Simulation summary

Task: estimate the PBE+U result for FeMgLi₂F₇ (Ima2).
Answer: formation energy from the elements -3.17 eV per atom